Calculations on hexagonal ZrMoN2 (space group P-6m2) with PBEsol yield a bulk modulus of 304 GPa.